Calculated properties

Crystal, Space group, System, Functional, Result
Tl2IF5, P-1, -, r2SCAN+rVV10, energy above the hull (EAH) 123 meV/atom; cohesive energy (E_coh) 3.02 eV atom⁻¹; calculated density 6.92 g/cc; formation enthalpy with spin-orbit coupling -1.645 eV atom⁻¹
Ni9SnSi2, P4/mmm, -, r2SCAN meta-GGA, bare conduction-electron plasma energy E_p 1.96 eV; minimum unscreened ħω_p over polarizations 1.72 eV; lowest plasmon energy ħω_pl 18.75 eV; −ε′/ε″ (633 nm) 0.55; absorptance averaged over the solar spectrum in the opaque limit 34 %; visible transmittance T_vis at a film thickness of 10 nm 21 %
Ca11AlSb9, Iba2, -, r2SCAN+rVV10, nearest-neighbour bond length d(Al–Sb) 2.73 angstrom; minimum Sb–Sb interatomic distance 2.85 angstrom; nearest-neighbour bond length d(Ca–Sb) 3.03 angstrom
Sm2NiGa9Ge2, P4/nmm, -, r2SCAN meta-GGA, E_f -0.4 eV atom⁻¹
SrMg, Cmcm, -, r2SCAN meta-GGA, E_f 0.0 eV atom⁻¹
skutterudite Rh2Ge3S3, -, -, HSE06 hybrid DFT, calculated energy band gap 1.1 eV
Ag3CrBr2F6, P-1, -, r2SCAN+U, nearest-neighbour bond length d(Cr–F) 1.81 angstrom; nearest-neighbour bond length d(Ag–F) 2.32 angstrom; nearest-neighbour bond length d(Ag–Br) 2.55 angstrom
Ca3Ni6Cu2Al, R-3m, -, r2SCAN meta-GGA, product of resistivity and electron mean free path along the least favourable axis 20.4 ×10⁻¹⁶ Ω m²
FrGdZnPo3, Cmcm, -, r2SCAN+rVV10, calculated minimum vertical gap between the valence and conduction bands 1.23 eV; calculated fundamental gap including spin–orbit effects 0.57 eV
La2RhSn4, Amm2, -, r2SCAN meta-GGA, calculated energy band gap 0.0 eV
MgHfAu4, C2/m, -, r2SCAN meta-GGA, real part of the dielectric constant at a wavelength of 633 nm 3.8; absorptive part ε_2 of the complex permittivity for 633 nm light 19
KSrBi, Pnma, -, r2SCAN+rVV10, shear modulus 10.2 GPa; modulus of elasticity 26.0 GPa; Poisson's ratio (μ) 0.28; calculated density 4.53 g/cc; bulk modulus −V(∂P/∂V) 18.3 GPa; A^U 0.66
MgRuGe, P4/nmm, Ru-99 Mossbauer data, r2SCAN meta-GGA, Ru Mössbauer isomer shift with respect to ruthenium metal -0.44 mm/s; Ru Mössbauer quadrupole coupling constant e²qQ 0.45 mm/s; electric field gradient V_zz at Ru 5.80 ×10²¹ V/m²; electric field gradient asymmetry η at the ruthenium nucleus 0.00
La3Ni7B2, R-3m, -, r2SCAN meta-GGA, lightness (L*) 79; a* (CIELAB colour) -1; CIE b* -2; CIELAB chroma C* 2
MnMo2O8, P-1, -, r2SCAN+U+rVV10, electric field gradient V_zz at Mn 2.68 ×10²¹ V/m²; electric field gradient asymmetry η at the manganese nucleus 0.99; size of the Mn NMR quadrupolar coupling C_Q 21.4 MHz; highest nuclear quadrupole resonance frequency of manganese 5.67 MHz; electric field gradient V_zz at Mo 6.49 ×10²¹ V/m²; electric field gradient asymmetry η at the molybdenum nucleus 0.14
Sc2Ru2Ga, Immm, Ru-99 Mossbauer data, r2SCAN meta-GGA, Ru Mössbauer isomer shift with respect to ruthenium metal 0.10 mm/s; Ru Mössbauer quadrupole coupling constant e²qQ -0.71 mm/s; electric field gradient V_zz at Ru -9.12 ×10²¹ V/m²; electric field gradient asymmetry η at the ruthenium nucleus 0.31
Rb2GeS3, C2/m, -, r2SCAN+rVV10, E_f -1.1 eV atom⁻¹
Zr2V2Ru, I4/mmm, -, r2SCAN meta-GGA, Fermi-level DOS projected onto Zr 4d orbitals (per eV per Zr atom) 0.52; Fermi-level DOS projected onto V 3d orbitals (per eV per V atom) 0.71; Fermi-level DOS projected onto Ru 4d orbitals (per eV per Ru atom) 0.37
Mg4Ni3Rh, R-3m, -, r2SCAN meta-GGA, electric field gradient V_zz at Rh -0.92 ×10²¹ V/m²; electric field gradient asymmetry η at the rhodium nucleus 0.00
LaVOTe2, C2/m, -, r2SCAN meta-GGA, number of electrons in occupied 2p states per O atom 4.8; occupied O 2p band center relative to the Fermi level -4.50 eV; number of electrons in occupied 5s states per Te atom 1.8; occupied Te 5s band center relative to the Fermi level -11.15 eV; number of electrons in occupied 5p states per Te atom 4.5; occupied Te 5p band center relative to the Fermi level -2.72 eV
La8CoAu2, C2/m, -, r2SCAN meta-GGA, total spin magnetic moment with spin-orbit coupling 1.40 μB per formula unit
AgZnAl14, Amm2, -, r2SCAN meta-GGA, average volume of silver atoms by Bader partitioning 21.2 Å^3; average volume of zinc atoms by Bader partitioning 16.8 Å^3; average volume of aluminum atoms by Bader partitioning 15.6 Å^3
TiCuZn, P-62m, -, r2SCAN meta-GGA, ε_2^inter(3 eV) 11; ε_2^inter(5 eV) 10
Cs2Rb5O2Cl3, I4/mmm, -, r2SCAN+rVV10, energy above the hull (EAH) 36 meV/atom; cohesive energy (E_coh) 2.98 eV atom⁻¹; calculated density 3.46 g/cc
CsIn3O5, Pnma, -, r2SCAN meta-GGA, ⟨q_Bader⟩(Cs) 0.85 e; ⟨q_Bader⟩(In) 1.90 e; ⟨q_Bader⟩(O) -1.31 e
Pd2Cu2Al3, R-3m, -, r2SCAN meta-GGA, nearest-neighbour bond length d(Pd–Al) 2.57 angstrom; nearest-neighbour bond length d(Cu–Al) 2.59 angstrom
InTiF5, Immm, -, r2SCAN+U, dE_g/dP -321 meV/GPa; calculated hydrostatic deformation potential of the gap (dE_g/dlnV) 9.09 eV; calculated V(∂E_g^dir/∂V) 8.45 eV; bulk modulus −V(∂P/∂V) 28.4 GPa
BaCr2PaO8, P-1, -, r2SCAN+U, average volume of barium atoms by Bader partitioning 25.4 Å^3; average volume of chromium atoms by Bader partitioning 8.3 Å^3; average volume of protactinium atoms by Bader partitioning 16.4 Å^3; average volume of oxygen atoms by Bader partitioning 18.1 Å^3
La5AgTi2O7S5, Pnma, -, r2SCAN meta-GGA, m*_DOS (electrons) 8.8 m_e; effective DOS N_c (T = 300 K) 6.5e+20 per cm³; E_CB2 − E_CB1 0.00 eV; hole effective mass m_h* 2.0 m_e; hole DOS effective mass 1.6 m_e; effective density of states in the valence band at 300 K 5e+19 per cm³
CaLa3Sn12, P4/mmm, -, r2SCAN meta-GGA, bare conduction-electron plasma energy E_p 6.15 eV; lowest plasmon energy ħω_pl 13.39 eV; −ε′/ε″ (633 nm) 0.95; absorptance averaged over the solar spectrum in the opaque limit 24 %; visible transmittance T_vis at a film thickness of 10 nm 20 %; bandwidth of hyperbolic dispersion 0.00 eV
La2Ge2Te, R-3m, -, r2SCAN+rVV10, ε_2^inter(3 eV) 9.8; ε_2^inter(5 eV) 9.6
Rh4AgZn5, P4/mmm, -, r2SCAN meta-GGA, ε_2^inter(0.5 eV) 44; ε_2^inter(0.75 eV) 27; ε_2^inter(1 eV) 23; ε_2^inter(1.25 eV) 19; ε_2^inter(1.5 eV) 17; ε_2^inter(2 eV) 17